First-principles data

According to r2SCAN+rVV10, Np1 Rb3 Sr2 Te6 in C2/m has a shortest Np–Te distance of 3.05 Å, a shortest Sr–Te distance of 3.32 Å and a shortest Rb–Te distance of 3.59 Å.
At the r²SCAN level, Nd4 O7 S3 Si2 in I4_1/amd shows a shortest Si–O distance of 1.63 Å, a shortest Nd–O distance of 2.39 Å and a shortest Nd–S distance of 2.86 Å.
According to r²SCAN, Cr1 Cu1 S4 Zr1 in P2/m has a shortest Cu–S distance of 2.34 Å, a shortest Cr–S distance of 2.43 Å and a shortest Zr–S distance of 2.53 Å.
At the r²SCAN level, La3 Pd2 Rh2 Sn4 in Immm shows a shortest Rh–Sn distance of 2.60 Å, a shortest Pd–Sn distance of 2.63 Å, a shortest La–Rh distance of 3.35 Å and a shortest La–Pd distance of 3.41 Å.
At the r²SCAN level, Bi2 Co2 Hf1 Ti1 in Pm shows a shortest Co–Bi distance of 2.57 Å, a shortest Ti–Co distance of 2.58 Å and a shortest Hf–Co distance of 2.62 Å.
At the r²SCAN level, Pd1 Pt2 Rh8 in C2/m shows a minimum Rh–Rh interatomic distance of 2.64 Å, a shortest Rh–Pt distance of 2.69 Å and a shortest Rh–Pd distance of 2.70 Å.
At the r2SCAN+U level, perovskite-type copper(II) tantalate in Pmmm shows a shortest Ta–O distance of 1.91 Å and a shortest Cu–O distance of 1.96 Å.
At the r²SCAN level, NaAlP2O7 in P21/c shows a shortest P–O distance of 1.50 Å, a shortest Al–O distance of 1.85 Å and a shortest Na–O distance of 2.35 Å.
At the r2SCAN+rVV10 level, AcTeCl in Pnma shows a shortest Ac–Cl distance of 3.09 Å and a shortest Ac–Te distance of 3.40 Å.
At the r²SCAN level, La6Al2CO in Fm-3m shows a shortest La–C distance of 2.55 Å, a shortest La–O distance of 2.58 Å and a shortest La–Al distance of 3.63 Å.
At the r2SCAN+rVV10 level, Cs4 Cu1 K1 O2 S1 in P4/mmm shows a shortest Cu–O distance of 1.78 Å, a shortest K–O distance of 2.55 Å, a shortest Cs–O distance of 2.94 Å and a shortest Cs–S distance of 3.64 Å.
At the r²SCAN level, C1 Cl14 Zr6 in Cmce shows a shortest Zr–C distance of 2.24 Å and a shortest Zr–Cl distance of 2.50 Å.
According to r2SCAN+rVV10, CaGaNpCl6 in P-31c has a shortest Ca–Cl distance of 2.72 Å, a shortest Np–Cl distance of 2.75 Å and a shortest Ga–Cl distance of 2.99 Å.
At the r²SCAN level, C1 Co3 Ga1 in Pm-3m shows a shortest Co–C distance of 1.86 Å and a shortest Co–Ga distance of 2.64 Å.
According to r²SCAN, CaIrIn2Al2 in Pmma has a shortest Ir–Al distance of 2.39 Å, a shortest Ir–In distance of 2.83 Å and a shortest Ca–Ir distance of 3.17 Å.
At the r²SCAN level, Al1 C1 Cr1 Y2 in P4/mmm shows a shortest Cr–C distance of 1.96 Å, a shortest Y–C distance of 2.49 Å and a shortest Y–Al distance of 3.17 Å.
At the r²SCAN level, Fe8 Hf1 Sc3 in R3m shows a minimum Fe–Fe interatomic distance of 2.48 Å, a shortest Hf–Fe distance of 2.90 Å and a shortest Sc–Fe distance of 2.90 Å.
At the r²SCAN level, Mn3 Pt12 Zn1 in P4/mmm shows a minimum Pt–Pt interatomic distance of 2.75 Å, a shortest Pt–Zn distance of 2.75 Å and a shortest Mn–Pt distance of 2.76 Å.
According to r²SCAN, GdMgB5O10 in P21/c has a shortest B–O distance of 1.34 Å, a shortest Mg–O distance of 2.06 Å and a shortest Gd–O distance of 2.30 Å.
According to r²SCAN, Fe1 Pd6 Zn2 in P4_2/mnm has a shortest Fe–Pd distance of 2.53 Å and a shortest Pd–Zn distance of 2.61 Å.
According to r²SCAN, Cu4 In2 Mg1 Ti1 in P4/mmm has a shortest Cu–In distance of 2.68 Å, a shortest Ti–Cu distance of 2.68 Å and a shortest Mg–Cu distance of 2.74 Å.
At the r²SCAN level, CeP2 in Cc shows a minimum P–P interatomic distance of 2.19 Å and a shortest Ce–P distance of 2.91 Å.
According to r²SCAN, Y6Mn2Ga in Immm has a minimum Mn–Mn interatomic distance of 2.52 Å, a shortest Y–Mn distance of 2.90 Å and a shortest Y–Ga distance of 3.10 Å.
According to r2SCAN+U, Am1 Mn3 O12 Ra4 in R-3m has a shortest Mn–O distance of 1.90 Å, a shortest Am–O distance of 2.20 Å and a shortest Ra–O distance of 2.91 Å.
At the r²SCAN level, Y2Pt4Ga5 in Fmmm shows a shortest Pt–Ga distance of 2.50 Å, a minimum Ga–Ga interatomic distance of 2.65 Å and a shortest Y–Pt distance of 3.05 Å.
At the r²SCAN level, Au2 In2 La1 in I4/mmm shows a minimum Au–Au interatomic distance of 2.70 Å, a shortest Au–In distance of 2.82 Å and a shortest La–Au distance of 3.39 Å.
According to r²SCAN, Al2 Au2 Sr1 in I4/mmm has a shortest Au–Al distance of 2.58 Å and a shortest Sr–Au distance of 3.40 Å.
At the r²SCAN level, Cu1 Te2 Y3 Zr3 in P-62m shows a shortest Zr–Cu distance of 2.71 Å, a shortest Zr–Te distance of 3.15 Å and a shortest Y–Te distance of 3.16 Å.
At the r²SCAN level, C1 Pb1 Y3 in Pm-3m shows a shortest Y–C distance of 2.45 Å and a shortest Y–Pb distance of 3.47 Å.
At the r²SCAN level, As7 Nb9 Pd1 in P-6 shows a shortest Pd–As distance of 2.49 Å and a shortest Nb–As distance of 2.61 Å.
At the r²SCAN level, Ge2 Ru1 Zr2 in C2/m shows a shortest Ru–Ge distance of 2.39 Å and a shortest Zr–Ge distance of 2.77 Å.
According to r²SCAN, CrSbS2 in R-3m has a shortest Cr–S distance of 2.39 Å and a shortest Sb–S distance of 2.72 Å.